With hybrid DFT (HSE06), we obtain for the Pb_Mo defect (next to 2 Cu, 8 Mo and 4 Ru) in Cu1 Mo2 Ru1 [P4mm] (1 of 16 replaced) a density of states within about 0.4 eV of the Fermi energy of 0.649 states/eV per atom.
With rVV10, we obtain for Br4 I2 Pb2 Sr1 [Pm] an E_form of -1.49 eV per atom.
With DFT (PBEsol), we obtain for a (11-20)-oriented C2 Sb1 Sn1 Zr4 surface [P-6m2] (5.1 Å thick layer) (remark: doubtful) a density of states within about 0.2 eV of the Fermi energy of 0.639 states/eV per atom.
With DFT (LDA), we obtain for the Fe_Cr defect in C3 Cr2 La2 [C2/m] (1 of 8 replaced) (remark: doubtful: it includes the strain energy of another functional's geometry) a substitutional energy of 0.17 eV.